First-principles data

At the r²SCAN, with independent particles level, HfTa3N6 (space group P2_1/m) shows an extinction coefficient κ of the film at a wavelength of 365 nm of 1.30 and a Re(ñ) of the film at 365 nm of 3.21.